Computed values

Task: estimate the r2SCAN+SOC result for Cd substituting for Ga (site 3 of 3) in InGa5Sb6 in P-4m2 (1 in 10) (remark: doubtful: it includes the strain energy of another functional's geometry).
Answer: energy of substitution 0.65 eV

Q: What does DFT-LDA give for Re substituting for Nb in A15 Nb3Ge in Pm-3n (1 in 24) (remark: doubtful: it includes the strain energy of another functional's geometry)?
A: The energy of substitution is -0.14 eV.

Q: What does HSE give for Ti substituting for V in TaNb4VN6 in R3 (1 in 4)?
A: The energy of substitution is -1.18 eV.

Task: estimate the r²SCAN result for Zn_Bi in BiFeO₃ in R-3 (sublattice concentration 1/8) (remark: doubtful: it includes the strain energy of another functional's geometry).
Answer: energy of substitution 0.18 eV

Task: estimate the GGA-PBEsol result for Ni_W in HfSiW in Pnma (sublattice concentration 1/8).
Answer: energy of substitution 0.21 eV

Q: What does GGA-PBEsol give for Te_As in As₂BaLi₄ in R-3m (sublattice concentration 1/14)?
A: The energy of substitution is -0.38 eV.

Q: What does r2SCAN+SOC give for Ga_Al (site 4 of 4) in Al₉Hf₂Sc in P4/mmm (sublattice concentration 1/36) (remark: doubtful: it includes the strain energy of another functional's geometry)?
A: The energy of substitution is -0.01 eV.

Task: estimate the PET-MAD-S 1.6 (machine-learned potential) result for Ti substituting for Zr in Zr2Ni2Au in P4/mbm (1 in 12).
Answer: energy of substitution 0.37 eV